DFT results

Task: estimate the ωB97M-V//r²SCAN+rVV10 result for 1-hexene adsorbed on a-SiO2 (4.1 OH/nm²) (1.45 nm² of surface per supercell) (remark: not checked against measurements; one patch of a glass that a learned potential made; the slab has a lower form).
Answer: adsorption energy for molecular (undissociated) adsorption, negative if favorable -0.85 eV

Task: estimate the optB88-vdW//r²SCAN+rVV10 result for tetrakis(dimethylamido)zirconium adsorbed on a full inhibitor layer of acetic acid (bound by AcOH → C2H3O2* + ½ H2; 7.4 per nm²), less one molecule per cell, on bare W(110) surface (1.48 nm² of surface per supercell) (remark: not checked against measurements).
Answer: adsorption energy for molecular (undissociated) adsorption, negative if favorable -0.73 eV

Task: estimate the optB88-vdW//r²SCAN+rVV10 result for H2O adsorbed on a full inhibitor layer of 3-hexyne (bound by hexyne → C6H9* + ½ H2; 3.2 per nm²) on bare Ru(0001) surface (1.57 nm² of surface per supercell) (remark: r2SCAN+rVV10 missed its lab check on layers' densities and losses).
Answer: adsorption energy for molecular (undissociated) adsorption, negative if favorable -0.21 eV